DFT results

Task: estimate the ωB97M-V//ωB97X-D3(BJ) result for gaseous AgCl(PMe3) (name: chloro(trimethylphosphine)silver).
Answer: cation energy change on optimisation from the neutral molecule's geometry -0.40 eV

Task: estimate the ωB97M-V//ωB97X-D3(BJ) result for gaseous GeCl2(NEt2) (name: dichloro(diethylamido)germanium) (remark: spin-contaminated; the ion is at best metastable).
Answer: cation energy change on optimisation from the neutral molecule's geometry -0.92 eV

Q: What does ωB97M-V//ωB97X-D3(BJ) give for gaseous Si(NMe2)2(NEtMe) (name: bis(dimethylamido)(ethylmethylamido)silicon)?
A: The cation energy change on optimisation from the neutral molecule's geometry is -1.47 eV and the ΔE for anion relaxation from the neutral equilibrium structure is -0.92 eV.

Q: What does ωB97M-V//ωB97X-D3(BJ) give for gaseous In(SH)3 (name: tris(sulfanyl)indium)?
A: The cation energy change on optimisation from the neutral molecule's geometry is -0.63 eV and the ΔE for anion relaxation from the neutral equilibrium structure is -1.24 eV.

Task: estimate the ωB97M-V//ωB97X-D3(BJ) result for gaseous AlHEt (name: ethylhydridoaluminium).
Answer: cation energy change on optimisation from the neutral molecule's geometry -0.82 eV and ΔE for anion relaxation from the neutral equilibrium structure -0.30 eV

Task: estimate the ωB97M-V//ωB97X-D3(BJ) result for gaseous Htfac (name: trifluoroacetylacetone (enol)).
Answer: change in cation energy upon geometry optimization from the neutral structure (cation rearranges) -0.57 eV and ΔE for anion relaxation from the neutral equilibrium structure -0.47 eV

Q: What does ωB97M-V//ωB97X-D3(BJ) give for gaseous Nb(SiH3)F4 (name: tetrafluoro(silyl)niobium)?
A: The change in cation energy upon geometry optimization from the neutral structure (cation rearranges) is -2.64 eV and the ΔE for anion relaxation from the neutral equilibrium structure is -0.80 eV.

Q: What does ωB97M-V//ωB97X-D3(BJ) give for gaseous PF3 (name: phosphorus trifluoride)?
A: The cation energy change on optimisation from the neutral molecule's geometry is -0.81 eV.